Simulation summary

Formula & Symmetry & System & Functional & Remark & Isotropic hyperfine parameter a(⁶⁹Ga) [MHz] & ⁶⁹Ga anisotropic hyperfine parameter b (A∥ = a + 2b) [MHz] \\
\hline
beta-Ga2O3 & C2/m & vacancy of Ga next to a vacancy of O, charge 0, spin 1/2, on the Ga site with 4 O at a mean 1.84 Å and the O site with 3 Ga at a mean 1.91 Å, about Cs symmetry, nucleus: Ga with 4 O at 1.81 to 1.89 Å, 3.29 Å from the atom with the most spin, mean of 2 alike & r2SCAN on HSE06 geometries & the isotropic part lacks core polarization; in a test radical the isotropic part was over 25% off the all-electron value & -2.75 & 0.42 \\
wurtzite gallium nitride & - & Ga interstitial, charge +2, spin 1/2, about C3v symmetry, nucleus: Ga with 3 N at 1.94 to 1.95 Å and 6 Ga at 2.43 to 2.51 Å, part of the defect and with the most spin & PBEsol on HSE06 geometries & the isotropic part lacks core polarization & 3528 & 60.0 \\
InGaZnO$_{4}$ (IGZO) & No. 10 & F interstitial defect, Ga and Zn ordered in rows, charge 0, spin 1/2, about Cs symmetry, nucleus: Ga with 5 O at 1.90 to 2.00 Å, 2.0 Å from the atom with the most spin & PBEsol on HSE06 geometries & the isotropic part lacks core polarization & -77.5 & -1.08 \\
zinc-blende gallium arsenide & No. 216 & Ga monovacancy, charge -1, spin 1, about C3v symmetry, nucleus: Ga with 4 As at 2.45 to 2.46 Å, 4.86 Å from the atom with the most spin, mean of 3 alike & r2SCAN on HSE06 geometries & probably depends on the cell's size; the isotropic part lacks core polarization; in a test radical the isotropic part was over 25% off the all-electron value & -6.36 & -0.19 \\